DFT results

- Mg2OSe (Pmmn), Co incorporated on the Mg sublattice (Co_Mg), Wyckoff position 2a at (0.25, 0.25, 0.17), chemical potentials most favourable to the defect: r2SCAN with HSE06 band edges formation energy with the Fermi level at midgap 0.61 eV
- 10H-SiC (P3m1), Ti incorporated on the Si sublattice (Ti_Si), Wyckoff 1c, x = 2/3, y = 1/3, z = 0.9, under growth conditions that most favour this defect: r2SCAN with HSE06 band edges formation energy with the Fermi level at midgap 2.24 eV